At the r2SCAN+rVV10 level, the reaction Hf(PMe3)* + 4 F* → HfF4(PMe3)(g) at the added Hf atom (originally bonded to 6 F) on HfF4(100) with one added HfF4 unit (1.52 nm² cell) (remark: not checked against measurements) shows a desorption energy (E_des) of the etch product of 2.71 eV. At the HSE06-D3(BJ)//r2SCAN+rVV10 level, the reaction Cu(NH2)* → Cu vacancy + Cu(NH2)(g) at a top Cu atom (originally bonded to 3 Cl) on (110) surface of CuCl (lateral cell area of 1.60 nm²) (remark: not checked against measurements; the whole slab distorted, so it may not be the real surface) shows a desorption energy (E_des) of the etch product of 3.83 eV. According to ωB97M-V//r2SCAN+rVV10, the reaction La(NH3)2* + 3 Cl* → La vacancy + LaCl3(NH3)2(g) at a top La atom (originally bonded to 8 Cl) on (10-10) surface of LaCl3 (lateral cell area of 1.96 nm²) (remark: not checked against measurements; a state may be metastable) has a desorption energy (E_des) of the etch product of 4.94 eV. According to r2SCAN+rVV10, the reaction Ni(OCH3)* + Cl* → Ni vacancy + NiCl(OCH3)(g) at a top Ni atom (originally bonded to 5 Cl) on (10-14) surface of NiCl2 (lateral cell area of 1.44 nm²) (remark: not checked against measurements) has a desorption energy (E_des) of the etch product of 3.72 eV. At the r2SCAN+rVV10 level, the reaction Li(NMe2)* → Li vacancy + Li(NMe2)(g) at a top Li atom (originally bonded to 5 F) on (100) surface of LiF (lateral cell area of 1.18 nm²) (remark: not checked against measurements) shows a desorption energy (E_des) of the etch product of 2.90 eV. According to ωB97M-V//r2SCAN+rVV10, the reaction Al* + 3 F* → Al vacancy + AlF3(g) at a top Al atom (originally bonded to 5 F) on amorphous AlF3 (1.39 nm² cell) (remark: not checked against measurements; one site of one small amorphous model) has a desorption energy (E_des) of the etch product of 4.20 eV. At the RPBE//r2SCAN+rVV10 level, the reaction ZrCl3* + F* → ZrFCl3(g) at the added Zr atom (originally bonded to 6 F) on β-phase ZrF4(100) with a single added ZrF4 unit (lateral cell area of 1.54 nm²) (remark: not checked against measurements) shows a desorption energy (E_des) of the etch product of -0.55 eV. At the rev-vdW-DF2//r2SCAN+rVV10 level, the reaction Al(PMe3)2* + 3 F* → Al vacancy + AlF3(PMe3)2(g) at a top Al atom (originally bonded to 4 F and 2 O) on glassy AlOF (after surface restructuring, in a cell of 1.39 nm²) (remark: not checked against measurements; a state may be metastable; one site of one small amorphous model) shows a desorption energy (E_des) of the etch product of 3.36 eV.